DFT results

Compound  System  Functional  Remark  Bond length averaged over the stretching bonds [Å]
α-cristobalite SiO2(101) with 4.9 single silanols per nm²  band of the Si-O stretch of OH bonded to Si (mixed with the motion of the slab's own bonds; 2 modes per cell) at the reacting site after the step O-HfCl3* + tBuOH → O-HfCl2(OtBu)* + HCl (earlier: HfCl4 binds at O-H and loses Cl as HCl), 1.6 nm² cell  rev-vdW-DF2  the product may have lower forms  1.626